At the r2SCAN level, GaN:Mg (P6₃mc) with [Mg] = 6.1×10²⁰ cm⁻³ (1.39% of Ga sites) (neutral dopants in a periodic supercell, undoped r2SCAN lattice parameters, without SOC) (remark: not checked against measurements) shows a shift of the valence band edge on doping (aligned at the host's cores) of 0.043 eV, a spectral weight kept by the valence band edge of 92 %, a share of the valence band edge on Mg of 0.3 %, a shift of the conduction band edge on doping (aligned at the host's cores) of 0.050 eV, a spectral weight kept by the conduction band edge of 99 % and a share of the conduction band edge on Mg of 0.1 %.
According to HSE06 on r²SCAN geometries, Bi-doped SiGe (F-43m, 6.25% of Ge sites substituted, 1.5×10²¹ cm⁻³) (atomically ordered alloy, neutral dopants on a regular lattice, r2SCAN cell of the dopant-free crystal, SOC off) (remark: not checked against measurements) has a shift of the valence band edge on doping (aligned at the host's cores) of -0.051 eV, a spectral weight kept by the valence band edge of 98 %, a share of the valence band edge on Bi of 5.1 %, a shift of the conduction band edge on doping (aligned at the host's cores) of -0.200 eV, a spectral weight kept by the conduction band edge of 87 % and a share of the conduction band edge on Bi of 9.6 %.
At the LAK on r²SCAN geometries level, GaAs:Si (F-43m, N_Si = 6.9×10²⁰ cm⁻³, 3.12% of Ga sites) (neutral dopants in a periodic supercell, undoped r2SCAN lattice parameters, without SOC) (remark: not checked against measurements) shows a shift of the valence band edge on doping (aligned at the host's cores) of -0.056 eV, a spectral weight kept by the valence band edge of 99 %, a share of the valence band edge on Si of 0.4 %, a shift of the conduction band edge on doping (aligned at the host's cores) of -0.138 eV, a spectral weight kept by the conduction band edge of 79 % and a share of the conduction band edge on Si of 5.4 %.
According to LAK on r²SCAN geometries, SnO2:Cl (P42/mnm, 2.08% of the O sublattice, [Cl] = 1.1×10²¹ cm⁻³) (ordered neutral dopants, lattice constants fixed at pristine r2SCAN values, dopant site symmetry mm2, SOC neglected) (remark: not checked against measurements; another form is close in energy, and other methods may prefer it) has a shift of the valence band edge on doping (aligned at the host's cores) of -0.026 eV, a spectral weight kept by the valence band edge of 95 %, a share of the valence band edge on Cl of 0.8 %, a shift of the conduction band edge on doping (aligned at the host's cores) of -0.015 eV, a spectral weight kept by the conduction band edge of 98 % and a share of the conduction band edge on Cl of 1.0 %.